According to rev-vdW-DF2, Mo(CH3C(O)CHC(CH2)O)(acac) adsorbed on Mo(321) (acac: acetylacetonate) has a shortest bond from adsorbate Mo to surface Mo of 2.59 Å, a shortest bond from adsorbate C to surface Mo of 2.29 Å, a shortest bond from adsorbate O to surface Mo of 2.06 Å, a longest C-C bond length within the adsorbate of 1.53 Å, a longest Mo-O bond length within the adsorbate of 2.10 Å and a longest C-O bond length within the adsorbate of 1.43 Å.